We ran MS-B86bl on Ti2WRu (space group Fm-3m) and found that its mean density of states in a window of roughly ±0.2 eV centred on E_F is 0.941 states/eV per atom and its average Fermi velocity is 4.806 10⁵ m/s.
When Ta2TiVN4 (space group P4mm) is calculated with GGA-PBEsol, the formation energy from the elements is -1.30 eV atom⁻¹.
When BeCuP (space group F-43m) is calculated with TASK, the electron band mass is 0.38 m_0.
When PtRhCu2 (space group Fm-3m) is calculated with MACE-MPA-0 (machine-learned potential), the volume is 13.5 Å3/atom.
When gallium sesquitelluride (Ga2Te3) (space group I41md) is calculated with optPBE-vdW, the volume is 36.6 Å3/atom.
We ran GGA-PBEsol on MgCdHg3S5 (space group R3m) (biaxially strained by -3% in the (10-10) plane) and found that its E_strain is 10.48 meV/atom and its half-trace of the in-plane stress tensor (compression negative) is -2.240 GPa.
We ran r²SCAN on MoPAs (space group Cmc21) and found that its formation energy from the elements is -0.44 eV atom⁻¹.
We ran EAM (force field) on WTa2 (space group P-1) and found that its softest optical mode frequency at q = 0 (negative if unstable) is 78.60 cm^-1.